low quartz (SiO₂), F_O-Ge_Si pair, charge +1
functional: r²SCAN
2-atom average of the Si net atomic charge (Bader) at 3.5 Å from the defect center: 3.25 e
Bader atomic charge at a single O site (distance to defect centre: 3.5 Å): -1.62 e
Bader atomic charge at a single O site (distance to defect centre: 3.8 Å): -1.63 e
Bader atomic charge at a single O site (distance to defect centre: 4.2 Å): -1.63 e

sandwich of non-crystalline SiO₂ between TiN(001) slabs (oxygen content raised by 1.7 atoms per nm²), Si atom (bonded to 2 O at 1.63 to 1.73 Å, 1 C at 1.74 Å and 1 N at 1.83 Å; bonded to the added C; 1.9 Å into the amorphous SiO2 from the electrode's outer plane) at C on O's site (2.7 Å into the amorphous SiO2 from the electrode's outer plane) in a stack
functional: r²SCAN
remark: one small model of the interface; atoms move off their sites
net atomic charge of Si from Bader analysis of the ground state: 3.16 e
increase in electron population on the core-hole atom from states within about 1 eV of the Fermi energy: 0.01

pristine p(2×2)-reconstructed Si(100) with buckled dimers, surface Si atom (bonded to 3 Si, and to Cl of the adsorbate; 0.3 Å below the adsorbate-free surface's top heavy atom) beside the adsorbed product of the step HfCl4 → HfCl3* + Cl*, coverage 0.85 per nm²
functional: r2SCAN on r2SCAN+rVV10 geometries
remark: the product may have lower forms
Bader atomic charge q(Si) in the electronic ground state: 0.68 e
Bader charge on Si in the core-hole state, including the charge of the hole: -0.49 e

bare, unpassivated (101̄0) AlN, Si atom (bonded to 4 F) of intact adsorbed SiF4, coverage 1.08 per nm²
functional: r2SCAN on r2SCAN+rVV10 geometries
remark: at best metastable, as a reacted form is lower; less sure, as electrons probably drifted into a level that the hole pulls down
Bader charge on Si in the core-hole state, including the charge of the hole: 3.54 e
number of electrons gained by the adsorbate on core-hole formation from Bader analysis, which overestimates the charge transfer: 0.34

clean CoSi₂(111) with the surface stacking sequence Si/Co/Si, surface Si atom (bonded to 3 Co and 2 Si, and to Cl of the adsorbate; level with the adsorbate-free surface's top heavy atom) beside reacted SiMeCl3 (split into CH3Cl2Si (on Co and Si) and Cl (on Co and Si)), coverage 0.91 per nm²
functional: r2SCAN on r2SCAN+rVV10 geometries
remark: other products may be lower
Bader atomic charge q(Si) in the electronic ground state: 0.79 e
Bader charge on Si in the core-hole state, including the charge of the hole: -0.14 e

bare, unpassivated NiSi(010) (space group No. 62, Pnma setting, b shortest), surface Si atom (bonded to 5 Ni; level with the surface's top heavy atom; one of 4 alike)
functional: r2SCAN on r2SCAN+rVV10 geometries
remark: the thin slab distorts; the surface is metastable, as it has a lower form
Bader atomic charge q(Si) in the electronic ground state: 0.32 e
Bader charge on Si in the core-hole state, including the charge of the hole: -0.37 e

4H-SiC, V_C-V_C pair, 4H polytype, charge +2, on the C site with 4 Si at 1.89 Å and the C site with 4 Si at 1.88 to 1.90 Å
functional: r²SCAN
remark: the vacancy's electrons may be shared out unevenly
Bader atomic charge at a single Si site (distance to defect centre: 1.3 Å): 1.08 e
Bader atomic charge at a single Si site (distance to defect centre: 2.1 Å): 2.08 e
2-atom average of the Si net atomic charge (Bader) at 2.5 Å from the defect center: 2.26 e
2-atom average of the C net atomic charge (Bader) at 2.6 Å from the defect center: -2.63 e
2-atom average of the C net atomic charge (Bader) at 2.7 Å from the defect center: -2.70 e
2-atom average of the Si net atomic charge (Bader) at 3.1 Å from the defect center: 2.23 e

clean (101̄0) surface of β-Si₃N₄, surface Si atom (bonded to 4 N; 0.7 Å below the surface's top heavy atom; one of 12 alike)
functional: r2SCAN on r2SCAN+rVV10 geometries
Bader atomic charge q(Si) in the electronic ground state: 3.07 e
Bader charge on Si in the core-hole state, including the charge of the hole: 3.04 e
range (max − min) of Si 2p3/2 shifts over like atoms in the initial-state approximation: 0.24 eV

adsorbate-free Ru (0001) facet, Si atom (in SiH; bonded to H, and to 3 Ru of the surface) of reacted SiH3 (split into SiH (on Ru) and 2 × H (on Ru)), coverage 0.99 per nm²
functional: r2SCAN on r2SCAN+rVV10 geometries
remark: other products may be lower
Bader atomic charge q(Si) in the electronic ground state: 1.24 e
Bader charge on Si in the core-hole state, including the charge of the hole: 0.18 e
number of electrons gained by the adsorbate on core-hole formation from Bader analysis, which overestimates the charge transfer: 1.72

sinoite (Si₂N₂O), V_O-V_O pair, charge -2
functional: r²SCAN
remark: the vacancy's electrons may be shared out unevenly
Bader atomic charge at a single Si site (distance to defect centre: 3.9 Å): 3.12 e
Bader atomic charge at a single O site (distance to defect centre: 3.9 Å): -1.64 e

bare, unpassivated (1̄11) surface of the monoclinic polymorph of ZrO₂, Si atom (bonded to 2 N and 2 C) of intact adsorbed SiMe2(NMe2)2, coverage 0.75 per nm²
functional: r2SCAN on r2SCAN+rVV10 geometries
Bader atomic charge q(Si) in the electronic ground state: 2.90 e
Bader charge on Si in the core-hole state, including the charge of the hole: 2.25 e
number of electrons gained by the adsorbate on core-hole formation from Bader analysis, which overestimates the charge transfer: 0.14

Si0.5Ge0.5(100)-(2×1), with one H on each dimer atom, surface Si atom (bonded to H, Si and Ge, and to C of the adsorbate; level with the adsorbate-free surface's top heavy atom) beside reacted AlEt3 (split into C4H10Al (on Ge) and C2H5 (on Si)), coverage 0.82 per nm²
functional: r2SCAN on r2SCAN+rVV10 geometries
remark: one random arrangement of the alloy; other products may be lower
Bader atomic charge q(Si) in the electronic ground state: 1.37 e
Bader charge on Si in the core-hole state, including the charge of the hole: 0.25 e

tetragonal Ta₄N₅ (I4/m, tetragonal), Si_Ta
functional: r²SCAN
Bader charge on Si: 3.07 e
atomic magnetic moment of silicon: 0.0 μB
relaxation volume ΔV_rel: -4.3 Å^3
shortest silicon-nitrogen distance: 1.91 Å

tetragonal MoSi₂ (I4/mmm, tetragonal), C11b structure
functional: r²SCAN
Bader charge of Si (on the site beside 5 Si and 5 Mo): -0.06 e
Bader charge of Mo (on the site beside 10 Si): 0.12 e

clean amorphous InGaZnO₄, Si atom (bonded to 2 H and 2 I, and to O of the surface) of intact adsorbed SiH2I2, coverage 0.86 per nm²
functional: r2SCAN on r2SCAN+rVV10 geometries
remark: one small patch, and a learned potential made the glass; at best metastable, as a reacted form is lower
Bader atomic charge q(Si) in the electronic ground state: 2.49 e
Bader charge on Si in the core-hole state, including the charge of the hole: 1.57 e
number of electrons gained by the adsorbate on core-hole formation from Bader analysis, which overestimates the charge transfer: 0.41